Crystal  Space group  System  Functional  Remark  Result
La2C2N4ClF  Pm  -  r²SCAN  -  mean F–neighbor distance (14 nearest neighbors) 3.161 Å; mean Cl–neighbor distance (14 nearest neighbors) 3.132 Å
PdPtFe2  P4/mmm  -  LDA  -  E_form -0.07 eV per atom
InNi3Si2  P6/mmm  -  PBEsol+DMFT  -  max. long-lived d moment (PM state) 0.028 μB; largest instantaneous d-shell magnetic moment 0.965 μB; ratio of the quasiparticle effective mass to the band mass 1.131
ScYF6  Fm-3m  -  r²SCAN  -  atomic volume 18.5 Å3/atom
Cd3MnSe4  P-42m  at the lattice parameters of MnHg3Se4  MACE-MPA-0 (machine-learned potential)  -  frequency of the highest optical mode at Γ in the computed cell 209.9 1/cm
BeZn3Te4  P-43m  -1.5% biaxial strain in the (001) plane  BLYP+D3(BJ)-ATM  -  atomic volume 26.1 Å3/atom
ordered Ca0.5Ba0.5TiO3  Amm2  -  LDA  -  CBM effective mass 0.67 m_e
Pt2PdTeS4Se  P1  -  r2SCAN+rVV10  doubtful: it includes the strain energy of another functional's geometry  formation energy referenced to the R3 phases of Pt3TeS4Se and Pd3TeS4Se 4.003 meV per atom
ZnAlCu2Mg8  P422  under uniaxial strain of -0.5% in the [001] direction  SevenNet-l3i5 (machine-learned potential)  -  E_strain 0.097 meV per atom; σ (uniaxial, tension positive) -0.324 GPa
Na2ThAs2  P-3m1  -  r²SCAN  -  CBM effective mass 0.63 m_e
CsNaMg2Bi2  P4mm  -  PBEsol  -  elastic modulus C33 20.58 GPa; elastic modulus C44 2.93 GPa
Pt3Cd2Cu  P-3m1  -  r²SCAN  doubtful: two programs disagree under PBEsol  cell length c 13.31 Å